Within rev-vdW-DF2//r2SCAN+rVV10, tricarbonyl(cycloheptatriene)molybdenum adsorbed on a full inhibitor layer of butanal (bound by butanal → C4H7O* + ½ H2; 4.0 per nm²) on bare W(110) surface (lateral cell area: 1.48 nm²) (remark: not checked against measurements) is found to have an adsorption energy of the intact molecule, negative when bound of -0.44 eV.
Bis(cyclopentadienyl)dimethylhafnium adsorbed on a full inhibitor layer of aniline (bound by aniline → C6H6N* + ½ H2; 5.4 per nm²) on bare Cu(111) surface (lateral cell area: 1.48 nm²) was studied in optB88-vdW//r2SCAN+rVV10 (remark: not checked against measurements), where its adsorption energy of the intact molecule, negative when bound equals -0.65 eV.
Bis(cyclopentadienyl)nickel adsorbed on a full inhibitor layer of aniline (bound by aniline → C6H6N* + ½ H2; 4.5 per nm²), less one molecule per cell, on TiN(100) (clean surface) (lateral cell area: 1.78 nm²) was studied in optB88-vdW//r2SCAN+rVV10 (remark: not checked against measurements), where its adsorption energy of the intact molecule, negative when bound equals -0.85 eV.
Bis(N,N'-diisopropylacetamidinato)cobalt adsorbed on a full inhibitor layer of (dimethylamino)trimethylsilane (bound by SiMe3(NMe2) + H* → SiC3H9* + C2H7N; 2.8 per nm²), less one molecule per cell, on a-SiO2 with a surface OH coverage of 4.1 per nm² (lateral cell area: 1.45 nm²) was studied in HSE06-D3(BJ)//r2SCAN+rVV10 (remark: not checked against measurements; one patch of a glass that a learned potential made; the slab has a lower form), where its adsorption energy of the intact molecule, negative when bound equals -0.84 eV.
Within rev-vdW-DF2//r2SCAN+rVV10, (cyclopentadienyl)tris(dimethylamido)zirconium adsorbed on a full inhibitor layer of (dimethylamino)trimethylsilane (bound by SiMe3(NMe2) + H* → SiC3H9* + C2H7N; 2.5 per nm²) on a-HfO2 with a surface OH coverage of 6.7 per nm² (lateral cell area: 1.19 nm²) (remark: not checked against measurements; one patch of a glass that a learned potential made) is found to have an adsorption energy of the intact molecule, negative when bound of -0.67 eV.